Simulation summary

Formula  Symmetry  Functional  Remark  Density of states within about 0.4 eV of the Fermi level [states/eV per atom]
KLiHgF6  P312, #149  r²SCAN+SOC  doubtful: the average over energy may be far from the value at the Fermi level itself, and can even change the other way  0.611
delafossite PtCoO2  -  LDA  -  0.307